formula	system	theory	result
interstitial hydrogen impurity just beneath the (10-11) face of ruthenium	least tightly bound of 7 adsorbed H per cell (10.6 per nm²), incorporated at its most favorable site up to 2.15 Å into the slab, with the others kept on the surface	rev-vdW-DF2	height of H above the clean surface's top atoms -0.95 Å; distance from H to the nearest Ru 1.83 Å; distance from H to the nearest other H of the layer 2.42 Å; Bader charge of H -0.16 e
H_Al in γ-TiAl(110) (Al termination, depth 2.7 Å)	indices of the four-atom cell, H sits at the side of the vacancy, whose formation is included	rev-vdW-DF2	height of H above the clean surface's top atoms -2.78 Å; displacement of H from the lattice site 1.45 Å; distance from H to the nearest Ti 2.02 Å; Bader charge of H -0.58 e; largest displacement of a host atom 0.13 Å